Computed values

Calculations on a neutral vanadium vacancy in thortveitite-type V2Mn2O7 (33-site supercell) with r²SCAN (remark: not the ground state) yield a M_tot per cell of 25 μ_B and a largest single-site spin moment (m_max) of 4.096 μ_B.

Calculations on In substituting for Pb in galena (PbS) (Fm-3m) (12.5% In) with LDA (remark: doubtful) yield a M_tot per cell of 0.445 μ_B and a largest single-site spin moment (m_max) of 0.115 μ_B.

With GGA-PBEsol, we obtain for a zinc dopant on an aluminum site (site 2 of 5) in ordered AlP0.4As0.6 (R3m) (1-in-20 replacement) (remark: doubtful: the moment doesn't fit the electron count, so bands are partly filled on this k-mesh) a M_tot per cell of 0.522 μ_B and a largest single-site spin moment (m_max) of 0.045 μ_B.

With HSE06, we obtain for a fluorine dopant on an oxygen site (site 2 of 3) in ordered PbZr0.5Ti0.5O3 (I4mm) (1-in-18 replacement) (remark: doubtful) a M_tot per cell of 0.250 μ_B and a largest single-site spin moment (m_max) of 0.213 μ_B.

Calculations on a neutral germanium vacancy (site 1 of 4) in ordered GeS0.5Se0.25Te0.25 (Pm) (32-site supercell) with GGA-PBEsol (remark: doubtful: the moment doesn't fit the electron count, so bands are partly filled on this k-mesh) yield a M_tot per cell of 0.666 μ_B and a largest single-site spin moment (m_max) of 0.128 μ_B.

With PW91, we obtain for a neutral tellurium-on-germanium antisite defect (next to 6 Te) in SnGe2SeTe2 (P3m1) (24-site supercell) (remark: doubtful: the moment doesn't fit the electron count, so bands are partly filled on this k-mesh) a M_tot per cell of 1.665 μ_B and a largest single-site spin moment (m_max) of 0.271 μ_B.

With GGA-PBE, we obtain for a bismuth dopant on a calcium site in CaCsCl3 (Cmmm) (ε_biaxial = -1.5%, strain plane (110) in the ordered-cell basis, doping level 1/6) a M_tot per cell of 1 μ_B and a largest single-site spin moment (m_max) of 0.279 μ_B.

Calculations on a neutral bismuth vacancy in R-phase FeBiO3 (40-site supercell) with r²SCAN yield a M_tot per cell of 1 μ_B and a largest single-site spin moment (m_max) of 3.734 μ_B.

With GGA-PBE, we obtain for a carbon dopant on a nitrogen site (site 2 of 2) in β-Si3N4 (1-in-16 replacement) a M_tot per cell of 0.999 μ_B and a largest single-site spin moment (m_max) of 0.354 μ_B.

With HSE03, we obtain for an indium dopant on a zinc site (site 3 of 4) in Zn2MgS3 (R3m) (1-in-16 replacement) (remark: doubtful) a M_tot per cell of 0.500 μ_B and a largest single-site spin moment (m_max) of 0.112 μ_B.

Calculations on a neutral fluorine vacancy (10-fold site) in Ca2SrF6 (I4/mmm) (36-site supercell) with r²SCAN+D3(BJ) yield a M_tot per cell of 1 μ_B and a largest single-site spin moment (m_max) of 0.027 μ_B.

Calculations on an antimony dopant on a titanium site in Ti3Si3N8 (P-6) (1-in-6 replacement) with GGA-PBE (remark: doubtful) yield a M_tot per cell of 0.111 μ_B and a largest single-site spin moment (m_max) of 0.018 μ_B.

Calculations on As substituting for S in MnS (R-3m) (1 in 14) with LDA (remark: doubtful) yield a M_tot per cell of 0.004 μ_B and a largest single-site spin moment (m_max) of 4.338 μ_B.

With GGA-PBE, we obtain for a bismuth dopant on a germanium site (site 3 of 3) in ordered Ge1.5Si1.5N4 (Cc) (1-in-6 replacement) (remark: doubtful: the moment doesn't fit the electron count, so bands are partly filled on this k-mesh) a M_tot per cell of 0.500 μ_B and a largest single-site spin moment (m_max) of 0.080 μ_B.

With GGA-PBEsol, we obtain for a copper dopant on a zinc site in a sheet of Ga2ZnS4 (1-in-4 replacement) (remark: doubtful: the moment doesn't fit the electron count, so bands are partly filled on this k-mesh) a M_tot per cell of 0.778 μ_B and a largest single-site spin moment (m_max) of 0.260 μ_B.

With r²SCAN+rVV10, we obtain for a neutral rubidium vacancy in cubic MgRbF3 (40-site supercell) a M_tot per cell of 1 μ_B and a largest single-site spin moment (m_max) of 0.047 μ_B.

With GGA-PBEsol, we obtain for a neutral Ca vacancy in BaCa2Sb2 (P-3m1) (30-atom cell) (remark: doubtful: the moment doesn't fit the electron count, so bands are partly filled on this k-mesh) a M_tot per cell of 1.704 μ_B and a largest single-site spin moment (m_max) of 0.289 μ_B.

Calculations on a lead dopant on an yttrium site in Ga2InYN4 (I-4) (1-in-4 replacement) with GGA-PBEsol (remark: doubtful) yield a M_tot per cell of 0.373 μ_B and a largest single-site spin moment (m_max) of 0.054 μ_B.

Calculations on a neutral chromium-on-gold antisite defect in CrAuS2 (R-3m) (32-site supercell) with GGA-PBEsol yield a M_tot per cell of 4.996 μ_B and a largest single-site spin moment (m_max) of 3.833 μ_B.

With GGA-PBE, we obtain for a lanthanum dopant on a calcium site (5-fold site) in Mg4Ca2AsN3 (P1) (1-in-6 replacement) a M_tot per cell of 0.926 μ_B and a largest single-site spin moment (m_max) of 0.049 μ_B.

Calculations on a chlorine dopant on a selenium site (site 3 of 4) in ordered Al0.5Ga0.5PSe4 (C2) (6.25% Cl doping) with GGA-PBEsol yield a M_tot per cell of 1 μ_B and a largest single-site spin moment (m_max) of 0.156 μ_B.

Calculations on a neutral Cs vacancy in Cs2PdI6 (Fm-3m) (36-atom cell) with GGA-PBEsol (remark: doubtful: the moment doesn't fit the electron count, so bands are partly filled on this k-mesh) yield a M_tot per cell of 0.862 μ_B and a largest single-site spin moment (m_max) of 0.028 μ_B.

Calculations on a carbon dopant on a nitrogen site (site 1 of 2) in BN (P-6m2) (1-in-18 replacement) with rSCAN yield a M_tot per cell of 1 μ_B and a largest single-site spin moment (m_max) of 0.311 μ_B.

Calculations on a neutral gallium vacancy (site 2 of 2) in ordered In0.75Ga0.25Se (P3m1) (48-site supercell) with PBE+D3(BJ) (remark: doubtful: the moment doesn't fit the electron count, so bands are partly filled on this k-mesh) yield a M_tot per cell of 0.625 μ_B and a largest single-site spin moment (m_max) of 0.029 μ_B.

Calculations on a neutral As vacancy in zinc-blende AlAs (F-43m) (32-atom cell) with MS2 yield a M_tot per cell of 1 μ_B and a largest single-site spin moment (m_max) of 0.048 μ_B.

Calculations on a neutral Cr vacancy (site 3 of 4) in Cr4S3Se3 (R3) (30-atom cell) with r²SCAN (remark: doubtful) yield a M_tot per cell of 0.281 μ_B and a largest single-site spin moment (m_max) of 3.006 μ_B.

With PBE+D3(BJ), we obtain for a neutral P vacancy (site 1 of 4) in In5Ga2P7 (Cm) (28-atom cell) (remark: doubtful: the moment doesn't fit the electron count, so bands are partly filled on this k-mesh) a M_tot per cell of 0.870 μ_B and a largest single-site spin moment (m_max) of 0.074 μ_B.

With vdW-DF, we obtain for a neutral cesium vacancy in InAgCs2Cl6 double perovskite (Fm-3m) (30-site supercell) (remark: doubtful) a M_tot per cell of 0.018 μ_B and a largest single-site spin moment (m_max) of 0.006 μ_B.

Calculations on a lead dopant on an indium site in ordered In0.25Ga0.75Se0.75S0.25 (P3m1) (ε_biaxial = +2%, strain plane (0001) in the ordered-cell basis, doping level 1/4) with revPBE+D3(BJ) (remark: doubtful: the moment doesn't fit the electron count, so bands are partly filled on this k-mesh) yield a M_tot per cell of 0.666 μ_B and a largest single-site spin moment (m_max) of 0.133 μ_B.

Calculations on a zinc dopant on a platinum site in L12-ordered Pt3Ni (16.7% Zn doping) with WC (remark: doubtful) yield a M_tot per cell of 1.676 μ_B.

With LDA, we obtain for a neutral sulfur vacancy (4-fold site) in Ga2NiS4 (C2/m) (28-site supercell) (remark: doubtful) a M_tot per cell of 0.232 μ_B and a largest single-site spin moment (m_max) of 0.934 μ_B.

With GGA-PBEsol, we obtain for a neutral bismuth vacancy in Bi2Mg2Ca (P-3m1) (30-site supercell) (remark: doubtful) a M_tot per cell of 0.337 μ_B and a largest single-site spin moment (m_max) of 0.010 μ_B.